At the RPBE level, N lattice diffusion in face-centred cubic Ir (remark: the same calculation in r2SCAN missed its lab check) shows an interstitial N migration barrier of 2.01 eV. According to RPBE on rescaled r2SCAN geometries, a free-standing 3.1 nm thick (110) film of PtAl in P213 (54 atomic layers, both faces Al-terminated and cut 0.65 Å above the next Al/Pt layer) (remark: not checked against measurements) has an excess energy with respect to bulk at 0 K of 0.095 eV/atom and a (E − E_bulk)/A at 0 K (A the nominal surface area) of 1.58 J/m2. At the optB88-vdW on rev-vdW-DF2 geometries level, an ordered monolayer of the aminosilane C10H16F9NSi (O-H* + R-SiMe2(NMe2) → O-SiMe2R* + HNMe2, R = 1H,1H,2H,2H-perfluorohexyl) on α-quartz SiO2(0001) with 9.7 geminal silanols per nm² (remark: not checked against measurements; a small difference, which magnifies errors) shows a differential reaction energy per molecule from 1.95 to 2.44 molecules/nm² (negative = favorable) of -1.2 eV and a differential reaction energy per molecule from 2.44 to 3.25 molecules/nm² (negative = favorable) of 1.2 eV. At the optB86b-vdW on r2SCAN geometries level, Sn migration by the vacancy mechanism in WC in P-6m2 (on W's site, paired with a vacancy of W, rich limits set by the pure elements or spontaneous vacancies, ignoring other compounds) (remark: the same calculation in r2SCAN missed its lab check; diffusion in real samples may be far faster) shows a W-rich activation energy for diffusion via equilibrium vacancies of 9.79 eV and a C-rich activation energy for diffusion via equilibrium vacancies of 9.30 eV. At the DFT-r2SCAN level, Ti substituting for Al at the coincidence interface of Al-terminated θ-CuAl2(001) with Ti(0001) (one solute per 1.08 nm² of interface, lattice-matched at 3:15 surface cells with a 15° twist, mismatch strain of 0.1% and -3.6% taken up by Ti) (remark: not checked against measurements; an idealized interface, with no sites tried inside the Ti; the partner has distorted; the host has moments that may be an artifact; the interface was relaxed in a higher electronic state; the conductor would break within itself first; the fracture surfaces are metastable) shows an E_seg^FS, substitutional solute from bulk CuAl2 to the CuAl2 fracture surface (negative = bound) of 0.08 eV. According to optB86b-vdW on r2SCAN geometries, a nickel dopant on a silicon site (Ni_Si) in titanium monosilicide in Pnma (remark: not checked against measurements) has a heat of solution of nickel (references: bulk Ni and bulk Si) of 0.82 eV. According to PBEsol on HSE06 geometries, the hydrogen–indium complex (H_i–In_Hf) in baddeleyite-type hafnium(IV) oxide (charge -1, spin 1/2, about C1 symmetry, nucleus: Hf with 7 O at 2.07 to 2.25 Å, 3.2 Å from the atom with the most spin) (remark: this charge is never the stable one) has a ∫(ρ↑ − ρ↓) dV over the atom's Voronoi cell of 0.139 electrons. According to r2SCAN ΔSCF, the antimony–indium complex (Sb_Ge–In_Ge) in diamond-cubic germanium in Fd-3m (at the measured lattice, charge 0, atom: Ge with 3 Ge at 2.42 to 2.43 Å and 1 In at 2.54 Å, 2.5 Å from the defect) (remark: such values missed their lab check; one k-point can split like atoms by about 0.3 eV) has a Ge 2p core-level shift relative to the perfect crystal of -0.38 eV, an initial-state contribution to the Ge 2p core-level shift relative to the perfect crystal of -0.35 eV and a final-state relaxation contribution to the Ge 2p BE shift from the perfect-lattice value of -0.03 eV. At the r2SCAN+rVV10//rev-vdW-DF2 level, solid Hf(C5H9N2)4 (C5H9N2 has SMILES CC(=N)C=C(C)[NH-]) (molecular solid in P21/c, primitive cell of 8 formula units, assumed to pack like the corresponding zirconium compound) (remark: the same calculation in rev-vdW-DF2 missed its lab check on differences between like compounds) shows a static energy of sublimation ΔE_sub, phonons and molecular vibrations excluded of 179.9 kJ/mol and a sublimation enthalpy at 298 K, estimated as the static lattice energy magnitude minus 2RT of 174.9 kJ/mol. According to r2SCAN+rVV10, a freestanding (-111)-oriented monoclinic ZrO2 (P21/c) thin film with a thickness of 6 cation layers (unpassivated, 1 Hf on Zr sites per 44 Å² surface cell, dopants in the central layers) (remark: not checked against measurements) has a mean change on doping in the bond vectors of cation layer 1, counted from the surface, mean of both faces of 0.00 angstrom, a mean change on doping in the bond vectors of cation layer 2, counted from the surface, mean of both faces of 0.01 angstrom and a mean change on doping in the bond vectors of cation layer 3, counted from the surface, mean of both faces of 0.01 angstrom. According to HISS, the chromium–aluminum complex (Cr_i–Al_Si) in c-elemental silicon (spin magnetic moments of 4 and 5 μB in charge states +1 and 0, respectively) (remark: this method missed its lab check) has a (+1/0) charge transition level above the VBM of 0.40 eV and a (+1/0) charge transition level below the CBM of 1.02 eV. At the ωB97X-D3(BJ) level, an intermediate formed when SiHCl3 oxidatively adds to RhCl(CO) in the gas phase to afford RhH(SiCl3)Cl(CO) (triplet state, old and new bonds both present) shows an entropy relative to the separated reactants at 298 K and 1 bar of -139.2 J/(mol K), a length of the additional Rh-Cl bond between the two reactants of 2.69 angstrom, a Rh-Cl Mayer bond order (extra bond between the reactants) of 0.30, a Hirshfeld partial charge summed over the first reactant's atoms of -0.08 e and an excess of spin-up over spin-down electrons on the first reactant's atoms of 1.79. According to RPBE//rev-vdW-DF2, the reaction SiH2Br2* → SiHBr2* + H* on W(110) (remark: not checked against measurements) has a reaction energy at infinite separation of the adsorbed species of -0.41 eV. According to LAK on r2SCAN geometries, an In atom (bonded to 4 O and 1 H; to 5 O without the defect; 2.13 Å from the defect) at two interstitial H from a split H2 (charge 0; as one H on metal and a hydroxyl; the metals nearest to either H are In at 1.9 Å, In at 2.1 Å, In at 2.6 Å, In at 2.6 Å and In at 3.1 Å) in am-In2O3 (remark: such values missed their lab check, which had only other elements; a learned potential made the glass; includes a lasting rearrangement of the glass; the sign means little, as η is near 1) has a ¹¹⁵In NQCC (C_Q) of 264 MHz. According to HSE06 ΔSCF on r2SCAN geometries, an O atom (neighbours Zn at 2.01 Å (which has 4 O), Zn at 2.03 Å (4 O), In at 2.04 Å (5 O), In at 2.18 Å (6 O)) in amorphous 5:1:6 indium-gallium-zinc oxide (undefected host, quenched structure no. 7) (remark: not checked against measurements; a learned potential made the glass) has an O 1s core-level binding energy shift relative to the O average in the defect-free film of 0.17 eV. At the ωB97M-V/SMD//B3LYP-D4 level, the aqueous cleavage of the Ga-O bond of Ga(OH)2(H2O)-OSn(OH)3 (a cluster model of an oxide of In, Ga, Zn or Sn, such as IGZO or ITO) by H2O2 (keeping its O-O bond) (3 additional explicit water molecules, 1 M etchant, pathway in which the metal first binds the incoming group) (remark: this method missed its lab check; includes the metal's uptake of water; the metal may hold too few waters; forms with a further bridge, which can be much lower, were left out) shows a G(reactant complex) − G(separated reactants) at 25 °C of -66.5 kJ/mol, a G(TS1) − G(separated reactants) for Ga–O bond formation with H transfer at 25 °C of -41.3 kJ/mol, a Gibbs free energy change ΔG on going from the separated reactants to the second TS (Ga–O scission) at 25 °C of -21.8 kJ/mol and a ΔGPC relative to isolated reactants (T = 25 °C) of -41.4 kJ/mol. According to PBE0-D3(BJ)/SMD//B3LYP-D4 with no outer waters, the aqueous conversion of [Ge(C2H3NO2)(OH)3]⁻ (trigonal bipyramidal, singlet, ligand bound by 1 O on N and 1 carbonyl O) to [Ge(C2H4NO2)(OH)4]⁻ (trigonal bipyramidal, singlet, ligand bound by 1 O on N, protonated at amide N) (balanced by liquid water; ligand, in any protonation state: acetohydroxamate) (remark: not checked against measurements) has a standard-state Gibbs free energy change (25 °C) of 14.0 kJ/mol. At the LAK on r2SCAN geometries level, F-43m GaSb containing 2.7×10²⁰ cm⁻³ of Zn_Ga defects (1.56% of Ga sites) (ordered doping with neutral centers, lattice parameters constrained to undoped r2SCAN+rVV10 values, excluding spin-orbit coupling) (remark: not checked against measurements) shows a shift of the valence band maximum on doping, referenced to the host atomic cores of 0.042 eV, a retained spectral weight at the valence band maximum (VBM) of 98 %, a Zn character of the VBM of 0.8 %, a CBM energy of the doped crystal relative to the pristine CBM, after alignment at the host cores of 0.029 eV, an unfolded weight at the conduction band edge Ec of 98 % and a percentage contribution of zinc to the conduction band minimum (CBM) of 0.2 %. At the RPBE//r2SCAN+rVV10 level, the ligand transfer F* + CH3COCl → Cl* + CH3COF, which hands Cl to a top Al atom (originally bonded to 3 O and 3 F) on surface-fluorinated α-Al2O3(0001), 15.3 F nm⁻² (A = 1.37 nm² per surface cell) (remark: not checked against measurements; a surface atom is also pulled from its site) shows a reaction energy with products still adsorbed, relative to the separated reactants of 2.04 eV. At the DFT-r2SCAN level, the Mo_Ru + N_i defect complex in elemental ruthenium in P63/mmc (separated by 3.63 Å, 2 host atoms adjacent to both, 6 Ru around N, 96-site supercell) (remark: not checked against measurements; may not be converged with the k-mesh) shows a binding energy of the complex (positive if association is favoured) of 0.033 eV. According to r2SCAN with HSE06 band edges, a niobium dopant on a gallium site (Nb_Ga) in ordered Ga0.25Al0.75P in P-43m (chemically ordered alloy) (remark: such peaks were too low in GaN) has a photoluminescence peak energy for radiative recombination of a conduction-band electron with the defect in charge state +1 of 1.18 eV. According to r2SCAN+rVV10, a surface Ti atom (bonded to 7 Si, and to F of the adsorbate; 0.1 Å above the adsorbate-free surface's top heavy atom) beside reacted SF4 (split into S (on Si and Ti), 3 × F (on Ti) and F (on Si and Ti)) on clean (001) face of TiSi2 in the C54 structure (at a coverage of 0.64/nm²) (remark: the thin slab distorts; the surface is metastable, as it has a lower form; other products may be lower) has a min. Ti-Si bond distance of 2.65 angstrom, a longest Ti-Si bond distance of 2.90 angstrom and a titanium–fluorine bond distance to the adsorbate of 1.80 angstrom. According to r2SCAN ΔSCF on r2SCAN+rVV10 geometries, an S atom (bonded to 4 F, and to Cu of the surface) of intact adsorbed SF4 on pristine Cu(111) (at a coverage of 1.14/nm²) (remark: its lab check passed, but had no case like this) has an EB(S 2p3/2) (EF = 0, calibrated to one experimental line) of 167.87 eV. At the DFT-r2SCAN level, a free-standing 0.46 nm thick (0001) film of Ti in P63/mmc (2 atomic layers) (remark: magnetic here, unlike the bulk, perhaps spuriously) shows a separation of atomic planes 1 and 2 from the top after relaxation of 2.141 angstrom.